Zr4Ru (space group R-3m) was studied in BEEF-vdW, where its reflectance R at λ = 589 nm equals 58.68 %, its real part of the complex refractive index at 589 nm equals 3.584, its 589 nm extinction coefficient equals 3.699, its real part of the complex refractive index at 193 nm equals 0.850 and its 193 nm extinction coefficient equals 2.299. Within DFT (PBEsol), Ni7GaAs2 (space group I4/mmm) is found to have a reflectance R at λ = 589 nm of 63.31 %, a real part of the complex refractive index at 589 nm of 2.128, a 589 nm extinction coefficient of 3.663, a real part of the complex refractive index at 193 nm of 1.612 and a 193 nm extinction coefficient of 1.852. Within DFT (PBEsol), Hf5Si3 (space group P63/mcm) (same cell size and shape as Ti5Si3) is found to have a reflectance R at λ = 589 nm of 51.85 %, a real part of the complex refractive index at 589 nm of 3.953, a 589 nm extinction coefficient of 2.883, a real part of the complex refractive index at 193 nm of 2.213 and a 193 nm extinction coefficient of 2.144. Within DFT (PBEsol), In3AlP2Sb2 (space group P3m1) is found to have a reflectance R at λ = 589 nm of 40.86 %, a real part of the complex refractive index at 589 nm of 4.342, a 589 nm extinction coefficient of 0.910, a real part of the complex refractive index at 193 nm of 0.893 and a 193 nm extinction coefficient of 2.331. Within MS2, Si5Ge6C (space group P3m1) is found to have a reflectance R at λ = 589 nm of 36.41 %, a real part of the complex refractive index at 589 nm of 4.011, a 589 nm extinction coefficient of 0.346, a real part of the complex refractive index at 193 nm of 1.134 and a 193 nm extinction coefficient of 2.842. HfS2 (space group P63/mmc) (on the lattice of TiS2) was studied in rev-vdW-DF2, where its reflectance R at λ = 589 nm equals 25.84 %, its real part of the complex refractive index at 589 nm equals 2.179, its 589 nm extinction coefficient equals 1.283, its real part of the complex refractive index at 193 nm equals 2.778 and its 193 nm extinction coefficient equals 1.985. As measured, unstrained HfS2 (P-3m1) has a refractive index of 2.49. Within DFT (PBEsol), CdCoOS (space group P4/nmm) is found to have a reflectance R at λ = 589 nm of 35.02 %, a real part of the complex refractive index at 589 nm of 1.732, a 589 nm extinction coefficient of 1.788, a real part of the complex refractive index at 193 nm of 1.700 and a 193 nm extinction coefficient of 1.265. Ir4ZnGa3 (space group P4/mmm) was studied in DFT-LDA, where its reflectance R at λ = 589 nm equals 49.52 %, its real part of the complex refractive index at 589 nm equals 2.987, its 589 nm extinction coefficient equals 2.788, its real part of the complex refractive index at 193 nm equals 2.704 and its 193 nm extinction coefficient equals 1.789. Within HSE06+BSE, Ni2In-type CaH2 (space group P63/mmc) (P63/mmc starting geometry) is found to have a reflectance R at λ = 589 nm of 19.33 % and a real part of the complex refractive index at 589 nm of 2.569. Zn8S3Se4Te (space group P4/mmm) was studied in r2SCAN meta-GGA, where its reflectance R at λ = 589 nm equals 30.57 %, its real part of the complex refractive index at 589 nm equals 3.455, its 589 nm extinction coefficient equals 0.238, its real part of the complex refractive index at 193 nm equals 1.504 and its 193 nm extinction coefficient equals 2.119. Within r2SCAN meta-GGA, Hg2Cd2S3Te (space group P4mm) is found to have a reflectance R at λ = 589 nm of 28.67 %, a real part of the complex refractive index at 589 nm of 2.936, a 589 nm extinction coefficient of 0.986, a real part of the complex refractive index at 193 nm of 1.667 and a 193 nm extinction coefficient of 1.715. Mo3Ga2 (space group P4/mbm) (same cell size and shape as Mo3Al2) was studied in r2SCAN meta-GGA, where its reflectance R at λ = 589 nm equals 46.18 %, its real part of the complex refractive index at 589 nm equals 3.506, its 589 nm extinction coefficient equals 2.398, its real part of the complex refractive index at 193 nm equals 1.431 and its 193 nm extinction coefficient equals 1.783.